Within MS0, the neutral Ta vacancy (next to 4 Mo and 4 Ta) in Ta3Mo in Fm-3m (Ta-rich limit, 32-atom supercell) is found to have a ΔEf of 3.54 eV.
Within hybrid DFT (HSE06), a neutral O interstitial in Ti8PdSi2Sb4 in C2 (30-atom cell, from the pure elements) (remark: doubtful: it includes the strain energy of another functional's geometry) is found to have a ΔEf of -2.65 eV.